Computed values

Formula; Symmetry; Functional; Formation energy of a surface O vacancy [eV]
V3O5; P-1, #2; r2SCAN+U; 3.25
MgCrO4; C2/m, #12; r²SCAN; 3.31